Simulation summary

According to HSE06 ΔSCF on r2SCAN geometries, an In atom (with a share of the trapped electrons; neighbours O at 2.10, 2.21, 2.22 and 2.24 Å; nearest metal In at 2.80 Å; 4.08 Å from the defect) at interstitial H (charge -1; as a hydroxyl; nearest metals Ga at 2.4 Å, Ga at 2.5 Å, Zn at 2.5 Å, Ga at 2.6 Å and In at 2.7 Å) in melt-quenched amorphous InGaZnO4 (quench rate 3 K/ps) (remark: not checked against measurements; a learned potential made the glass; metals trap two of the electrons, and in HSE06 such forms are almost never as stable as charge +1; includes a lasting rearrangement of the glass; without the cell's charged background, about 0.2 eV higher per unit of positive charge) has a XPS chemical shift ΔEb of the In 3d level relative to its mean in the defect-free film of -0.15 eV.